When an individual Au atom on the (110) surface of Al is calculated with transition-state theory on r2SCAN+rVV10 (remark: this method missed its lab check on barriers; the prefactor is assumed, and may be tenfold off), the rate per path of exchange with a surface atom (25 °C) is 29000 s⁻¹, the rate per path of exchange with a surface atom (100 °C) is 1.1e+06 s⁻¹, the rate per path of exchange with a surface atom (250 °C) is 7.2e+07 s⁻¹ and the rate per path of exchange with a surface atom (400 °C) is 7.2e+08 s⁻¹. We ran RPBE//r2SCAN+rVV10 on (010)-oriented NiSi (Pnma axes, b shortest) with 10.6 sulfur atoms per square nanometer adsorbed on its previously bare surface (1.13 nm² supercell) (remark: a rebuilt layer, which a real surface needn't reach; the starting surface has a lower form) and found that its work function is 5.24 eV and its change in work function from the unmodified surface is 0.69 eV. When H diffusion along the coincidence interface of Ir(111) with O-terminated α-quartz SiO2(0001) (coincidence-site match of 13:4 surface cells, θ = 13.9°, SiO2 strain -0.4%, -0.4%) is calculated with GGA-PBEsol (remark: the same calculation in r2SCAN missed its lab check; an idealized interface), the energy of the substitutional H above the most stable state of H there is 1.20 eV and the energy of the interstitial H above the most stable state of H there is 0.00 eV. When the Ge-O hydrolysis step in acidic wet etching of GeO2 (modeled by the Ge(OH)3-OGe(OH)3 cluster) with aqueous H3O⁺ (1 extra explicit H2O, etchant concentration 1 mol/L, stepwise via adduct) is calculated with ωB97M-V/C-PCM//B3LYP-D4 (remark: this method missed its lab check; with so few waters the separated reactants lie too high, so the etchant seems too reactive), the Gibbs energy of the reactant complex relative to the separated reactants (25 °C) is 30.3 kJ/mol, the Gibbs energy of the first transition state relative to the separated reactants (Ge-O forms, 25 °C) is 24.8 kJ/mol, the Gibbs energy of the first intermediate relative to the separated reactants (adduct, 25 °C) is 25.0 kJ/mol, the Gibbs energy of the second transition state relative to the separated reactants (H transfer, 25 °C) is 42.4 kJ/mol, the Gibbs energy of the second intermediate relative to the separated reactants (adduct, 25 °C) is 34.6 kJ/mol and the Gibbs energy of the third transition state relative to the separated reactants (Ge-O breaks and H transfer, 25 °C) is 49.1 kJ/mol. When the gas-phase ligand exchange Nb(CH3)3Cl2 + SiH3N(CH3)2 → Nb(N(CH3)2)(CH3)2Cl2 + SiH3CH3 is calculated with ωB97X-D3(BJ), the activation entropy at 298 K and 1 bar (from separated reactants, singlet path) is -241.0 J/(mol K) and the zero-point contribution to the activation enthalpy (from separated reactants, singlet path) is 20.7 kJ/mol. We ran r2SCAN on HSE06 geometries on substitutional palladium on the gallium site in beta-Ga2O3 (space group No. 12) (charge -1, spin 1, on the Ga site with 6 O at a mean 2.00 Å, about Cs symmetry) and found that its net spin on all the Ga atoms is 0.02 electrons, its net spin on all the O atoms is 0.60 electrons and its net spin on all the Pd atoms is 1.38 electrons. When the W (833) surface (space group No. 229) (vicinal to (211), no surface reconstruction) is calculated with r2SCAN+rVV10 on rescaled PBEsol geometries (remark: not checked against measurements), the work function is 4.26 eV. When W (Im-3m) is measured, the work function is 4.5 eV (approximate). When a 5-atom Mo cluster on bare β-Si3N4(0001) (lowest form found, unreacted with the surface) is calculated with GGA-PBEsol (remark: the same calculation in r2SCAN+rVV10 missed its lab check; an atom lies within the surface; the intact adatom is only metastable; the surface is metastable, as it has a lower form), the binding energy per atom against isolated adatoms (positive if bound) is -0.04 eV and the energy to detach one atom as an isolated adatom is -0.90 eV.